Calculated properties

Q: What does r2SCAN give for LaPd9In2 [No. 123]?
A: The interband ε2 at 0.5 eV is 42, the interband ε2 at 0.75 eV is 48, the interband ε2 at 1 eV is 41, the interband ε2 at 1.25 eV is 27, the interband ε2 at 1.5 eV is 25 and the interband ε2 at 2 eV is 23.

Task: estimate the r2SCAN result for Ta3Ga2N [No. 213].
Answer: interband ε2 at 0.5 eV 102, interband ε2 at 0.75 eV 64, interband ε2 at 1 eV 51, interband ε2 at 1.25 eV 28, interband ε2 at 1.5 eV 24 and interband ε2 at 2 eV 23

Task: estimate the r2SCAN result for LaIrAuGa2 [No. 129].
Answer: interband ε2 at 3 eV 8.2 and interband ε2 at 5 eV 7.4

Task: estimate the r2SCAN result for MgNb2Pt9 [No. 123].
Answer: interband ε2 at 3 eV 31 and interband ε2 at 5 eV 7.8

Q: What does r2SCAN give for Sc2NiIrGa4 [No. 38]?
A: The interband ε2 at 3 eV is 14 and the interband ε2 at 5 eV is 9.4.

Task: estimate the r2SCAN result for Ti3Nb4Mo2 [No. 12].
Answer: interband ε2 at 3 eV 19 and interband ε2 at 5 eV 14

Q: What does r2SCAN give for MgTa4Pt5 [P4/mmm]?
A: The interband ε2 at 3 eV is 12 and the interband ε2 at 5 eV is 10.

Q: What does r2SCAN give for Hf3PdAl3 [No. 63]?
A: The interband ε2 at 3 eV is 12 and the interband ε2 at 5 eV is 9.8.

Task: estimate the r2SCAN result for Hf2TiPt9 [P4/mmm].
Answer: interband ε2 at 3 eV 30 and interband ε2 at 5 eV 10

Q: What does r2SCAN give for L12 Cu3Au [No. 221]?
A: The interband ε2 at 3 eV is 7.2 and the interband ε2 at 5 eV is 5.1.

Q: What does r2SCAN give for NbRh2Zn [No. 59]?
A: The interband ε2 at 0.5 eV is 48, the interband ε2 at 0.75 eV is 28, the interband ε2 at 1 eV is 29, the interband ε2 at 1.25 eV is 30, the interband ε2 at 1.5 eV is 30 and the interband ε2 at 2 eV is 29.

Q: What does r2SCAN give for Pt3Bi2S2 [No. 12]?
A: The interband ε2 at 3 eV is 13 and the interband ε2 at 5 eV is 6.5.